At the SCAN level, PdSe in #186 (remark: doubtful: it includes the strain energy of another functional's geometry) shows a ΔE relative to P42/m of 283.2 meV per atom.